Ba-doped polar orthorhombic HfO2 (Pca2₁) with Ba on 3.12% of cation sites and charge-compensating vacancies on 1.56% of O sites, film orientation (111), biaxial strain -1%, alloy model: one Hf31BaO63 SQS, domain state: single, tensor axes: 1 = long axis, 3 = P direction from the fluorite reference by DFT (r2SCAN) (remark: not checked against measurements) => piezoelectric constant e33 -1.43 C/m², piezoelectric constant e31 -1.59 C/m², piezoelectric constant e32 -1.64 C/m², piezoelectric constant e15 -0.25 C/m², piezoelectric constant e24 0.57 C/m²
wurtzite-type Zn0.67Mg0.33O containing La at 8.33% of cation sites and charge-balancing cation vacancies at 4.17% of cation sites, zero pressure, one Zn26Mg16La4O48 SQS, single-domain state by hybrid DFT (HSE06) (remark: not checked against measurements) => piezoelectric constant e33 1.25 C/m², piezoelectric constant e31 -0.73 C/m², piezoelectric constant e15 -0.65 C/m², piezoelectric constant e31,f of a clamped film -1.37 C/m²
wurtzite Al0.75Sc0.25N alloyed with Y at 2.08% of the cation sites, zero pressure, one Al35Sc12YN48 SQS, single-domain state by DFT (LDA) (remark: not checked against measurements) => piezoelectric constant e33 2.48 C/m², piezoelectric constant e31 -0.78 C/m², piezoelectric constant e15 -0.32 C/m², piezoelectric constant e31,f of a clamped film -2.25 C/m²
polar orthorhombic (Pca21) Hf0.5Zr0.5O2 with Ce on 6.25% of the cation sites, film orientation (001), biaxial strain +1%, alloy model: one Hf15Zr15Ce2O64 SQS, domain state: single, tensor axes: 1 = long axis, 3 = P direction from the fluorite reference by DFT-PBEsol (remark: not checked against measurements) => piezoelectric constant e33 -1.81 C/m², piezoelectric constant e31 -2.04 C/m², piezoelectric constant e32 -1.70 C/m², piezoelectric constant e15 -0.34 C/m², piezoelectric constant e24 0.64 C/m²
polar orthorhombic (Pca21) HfO2 with Zn on 9.38% of the cation sites and compensating vacancies on 4.69% of the O sites, stress-free, one quasi-random Hf29Zn3O61 cell, single domain, axis 1 the long one and 3 along the polarization as counted from fluorite by DFT (r2SCAN) (remark: not checked against measurements) => piezoelectric constant e33 -0.87 C/m², piezoelectric constant e31 -0.61 C/m², piezoelectric constant e32 -0.95 C/m², piezoelectric constant e15 0.07 C/m², piezoelectric constant e24 0.74 C/m²
ZrO2 in space group Pca2₁ (No. 29), biaxially strained (-1%) (101) film, monodomain state, direction 1 the long axis and direction 3 the polar axis, with P measured from fluorite by r2SCAN+rVV10 (remark: not checked against measurements) => piezoelectric constant e33 -1.81 C/m², piezoelectric constant e31 -1.54 C/m², piezoelectric constant e32 -2.09 C/m², piezoelectric constant e15 -0.24 C/m², piezoelectric constant e24 0.71 C/m²
Mg-substituted wurtzite GaN, 12.5% on cation sites, with 4.17% of N sites vacant to compensate, zero pressure, one Ga42Mg6N46 SQS, single-domain state by DFT-PBEsol (remark: not checked against measurements; the gap is narrow, which makes responses unsure) => piezoelectric constant e33 0.99 C/m², piezoelectric constant e31 -0.49 C/m², piezoelectric constant e15 -0.34 C/m², piezoelectric constant e31,f of a clamped film -0.77 C/m²
wurtzite ZnO with Ca on 25% of the cation sites, (0001) film at 0% biaxial strain, one quasi-random Zn36Ca12O48 cell, single domain by DFT-PBEsol (remark: not checked against measurements) => piezoelectric constant e33 1.71 C/m², piezoelectric constant e31 -0.61 C/m², piezoelectric constant e15 -0.42 C/m², piezoelectric constant e31,f of a clamped film -1.86 C/m²
HfO2 in the polar orthorhombic (Pca2₁) phase with anion-site N (6.25%) and compensating vacancies on 3.12% of the O sites, at zero stress, Hf32O58N4 supercell without domain walls, tensor axes: 1 long axis, 3 along P (P = 0 in fluorite) by DFT-PBEsol (remark: not checked against measurements) => piezoelectric constant e33 -0.45 C/m², piezoelectric constant e31 -0.48 C/m², piezoelectric constant e32 -0.89 C/m², piezoelectric constant e15 -0.06 C/m², piezoelectric constant e24 0.96 C/m²
Al0.75Sc0.25N:As (wurtzite, 4.17% of anion sites substituted), zero pressure, one Al36Sc12N46As2 SQS, single-domain state by DFT (r2SCAN) (remark: not checked against measurements) => piezoelectric constant e33 1.91 C/m², piezoelectric constant e31 -0.59 C/m², piezoelectric constant e15 -0.24 C/m², piezoelectric constant e31,f of a clamped film -1.41 C/m²
wurtzite Al0.67Sc0.33N alloyed with Y at 8.33% of the cation sites, (0001) growth plane, -1% biaxial strain, one quasi-random Al28Sc16Y4N48 simulation cell, free of domain walls by DFT (r2SCAN) (remark: not checked against measurements) => piezoelectric constant e33 2.20 C/m², piezoelectric constant e31 -0.70 C/m², piezoelectric constant e15 -0.34 C/m², piezoelectric constant e31,f of a clamped film -2.01 C/m²
wurtzite Al0.67Sc0.33N alloyed with B at 12.5% of the cation sites, zero pressure, one Al26Sc16B6N48 SQS, single-domain state by DFT-PBEsol (remark: not checked against measurements) => piezoelectric constant e33 2.58 C/m², piezoelectric constant e31 -0.77 C/m², piezoelectric constant e15 -0.24 C/m², piezoelectric constant e31,f of a clamped film -2.76 C/m²
La,Sc-codoped polar orthorhombic (Pca2_1) HfO2 with La on 6.25% and Sc on 6.25% of the cation sites and compensating vacancies on 3.12% of the O sites, no applied stress, random alloy modelled by one Hf28La2Sc2O62 SQS, single-domain, axis convention: 1 the longest axis, 3 parallel to P on the fluorite-referenced branch by DFT-PBEsol (remark: not checked against measurements) => piezoelectric constant e33 -1.41 C/m², piezoelectric constant e31 -1.23 C/m², piezoelectric constant e32 -1.55 C/m², piezoelectric constant e15 -0.18 C/m², piezoelectric constant e24 0.54 C/m²
wurtzite-type Al0.75Sc0.25N containing Si at 6.25% of cation sites and charge-balancing cation vacancies at 2.08% of cation sites, (0001) growth plane, -3% biaxial strain, one quasi-random Al32Sc12Si3N48 simulation cell, free of domain walls by r2SCAN+rVV10 (remark: not checked against measurements) => piezoelectric constant e33 1.43 C/m², piezoelectric constant e31 -0.74 C/m², piezoelectric constant e15 -0.54 C/m², piezoelectric constant e31,f of a clamped film -1.30 C/m²
wurtzite AlN co-doped with Zn (12.5% of cation sites) and Sn (12.5% of cation sites), zero pressure, one Al36Zn6Sn6N48 SQS, single-domain state by DFT-PBEsol (remark: not checked against measurements) => piezoelectric constant e33 1.49 C/m², piezoelectric constant e31 -0.65 C/m², piezoelectric constant e15 -0.39 C/m², piezoelectric constant e31,f of a clamped film -1.12 C/m²
polar orthorhombic (Pca21) ZrO2 with La on 6.25% of the cation sites and compensating vacancies on 1.56% of the O sites, (001) film at +2% biaxial strain, one quasi-random Zr30La2O63 cell, single domain, axis 1 the long one and 3 along the polarization as counted from fluorite by DFT (LDA) (remark: not checked against measurements) => piezoelectric constant e33 -2.27 C/m², piezoelectric constant e31 -2.15 C/m², piezoelectric constant e32 -1.93 C/m², piezoelectric constant e15 -0.45 C/m², piezoelectric constant e24 0.57 C/m²
wurtzite Ga0.75Sc0.25N alloyed with Y at 8.33% of the cation sites, zero pressure, one Ga32Sc12Y4N48 SQS, single-domain state by DFT (r2SCAN) (remark: not checked against measurements) => piezoelectric constant e33 1.84 C/m², piezoelectric constant e31 -0.54 C/m², piezoelectric constant e15 -0.27 C/m², piezoelectric constant e31,f of a clamped film -1.49 C/m²
polar Pca2₁ phase of HfO2 with 12.5 cat.% La and 12.5 cat.% Nb, no applied stress, random alloy modelled by one Hf24La4Nb4O64 SQS, single-domain, axis convention: 1 the longest axis, 3 parallel to P on the fluorite-referenced branch by DFT (LDA) (remark: not checked against measurements) => piezoelectric constant e33 -2.71 C/m², piezoelectric constant e31 -1.86 C/m², piezoelectric constant e32 -1.26 C/m², piezoelectric constant e15 -0.20 C/m², piezoelectric constant e24 0.91 C/m²
wurtzite GaN alloyed with Y at 16.7% of the cation sites, (0001) growth plane, -1% biaxial strain, one quasi-random Ga40Y8N48 simulation cell, free of domain walls by r2SCAN+rVV10 (remark: not checked against measurements) => piezoelectric constant e33 1.13 C/m², piezoelectric constant e31 -0.65 C/m², piezoelectric constant e15 -0.43 C/m², piezoelectric constant e31,f of a clamped film -1.10 C/m²
wurtzite BeO, stress-free, single domain by DFT-PBEsol (remark: not checked against measurements) => piezoelectric constant e33 0.37 C/m², piezoelectric constant e31 -0.22 C/m², piezoelectric constant e15 -0.08 C/m², piezoelectric constant e31,f of a clamped film -0.29 C/m²
Mg-doped polar orthorhombic HfO2 (Pca2₁) with Mg on 6.25% of cation sites and charge-compensating vacancies on 3.12% of O sites, no applied stress, random alloy modelled by one Hf30Mg2O62 SQS, single-domain, axis convention: 1 the longest axis, 3 parallel to P on the fluorite-referenced branch by r2SCAN+rVV10 (remark: not checked against measurements) => piezoelectric constant e33 -0.85 C/m², piezoelectric constant e31 -0.87 C/m², piezoelectric constant e32 -1.08 C/m², piezoelectric constant e15 -0.03 C/m², piezoelectric constant e24 0.63 C/m²
wurtzite ZnO alloyed with Be at 50% of the cation sites, zero pressure, one Zn24Be24O48 SQS, single-domain state by DFT (r2SCAN) (remark: not checked against measurements; functionals disagree widely) => piezoelectric constant e33 0.53 C/m²
polar Pca2₁ phase of HfO2 with 3.12 cat.% Y and 3.12 cat.% Ta, no applied stress, random alloy modelled by one Hf30YTaO64 SQS, single-domain, axis convention: 1 the longest axis, 3 parallel to P on the fluorite-referenced branch by DFT-PBEsol (remark: not checked against measurements) => piezoelectric constant e33 -1.35 C/m², piezoelectric constant e31 -1.61 C/m², piezoelectric constant e32 -1.41 C/m², piezoelectric constant e15 -0.23 C/m², piezoelectric constant e24 0.70 C/m²
La-doped polar orthorhombic Hf0.5Zr0.5O2 (Pca2₁) with La on 6.25% of cation sites and charge-compensating vacancies on 1.56% of O sites, film orientation (111), biaxial strain +1%, alloy model: one Hf15Zr15La2O63 SQS, domain state: single, tensor axes: 1 = long axis, 3 = P direction from the fluorite reference by DFT-PBEsol (remark: not checked against measurements) => piezoelectric constant e33 -1.34 C/m², piezoelectric constant e31 -1.86 C/m², piezoelectric constant e32 -1.72 C/m², piezoelectric constant e15 -0.32 C/m², piezoelectric constant e24 0.68 C/m²